{"formula": "NpI3Br", "sg": "Cmcm", "xc": "r²SCAN+rVV10", "formation energy per atom [eV per atom]": -1.17}
{"formula": "PdSnP", "sg": "P2_1/c", "xc": "r2SCAN", "formation energy per atom [eV per atom]": -0.34}
{"formula": "MnFeSn4", "sg": "I422", "xc": "r2SCAN", "formation energy per atom [eV per atom]": 0.07}
{"formula": "Na8Sb2Po", "sg": "Immm", "xc": "r²SCAN+rVV10", "formation energy per atom [eV per atom]": -0.66}